DFT results

With r2SCAN, we obtain for MoAu2PtO6 (space group Cmc2_1) a heat of formation of -0.94 eV atom⁻¹.